DFT results

| Compound | System | Theory | Zero-point energy [eV] |
|---|---|---|---|
| gaseous GeMe3(O2CH) | name: (formato)trimethylgermane | ωB97X-D3(BJ) | 3.667 |
| gaseous W(tBu)Cl5⁺ | doublet, rearranged, cation of: (tert-butyl)pentachlorotungsten | ωB97X-D3(BJ) | 3.540 |